HSE predicts that V_Si near the SiO2/Si0.5Ge0.5(001) interface (Si0.5Ge0.5 strain-relaxed) (8.9 Å into the Si0.5Ge0.5 from interface 2, at a site bonded to 2 Ge + 2 Si) (remark: one site in one model; not converged with the cell's size; this method missed its lab check) has a position of the vertical 0 → -1 level above the top of the valence band of Si0.5Ge0.5 of 0.47 eV, a Franck-Condon shift in the final state of the 0 → -1 charge transition of 0.21 eV, a position of the vertical -1 → 0 level above the top of the valence band of Si0.5Ge0.5 of 0.08 eV, a Franck-Condon shift in the final state of the -1 → 0 charge transition of 0.19 eV and a configuration-coordinate difference ΔQ between the 0 and -1 charge states of 7.1 amu^½ Å.